At the DFT (r2SCAN) level, KAg2AsO4 (I-42m) shows a formation energy of -1.17 eV per atom.
According to LAK, ordered GaTa0.5Nb0.5N2 (#156) (10% unlike-species pairs, P3m1 ordering) has a density of states within about 0.4 eV of the Fermi level of 0.151 states/eV per atom.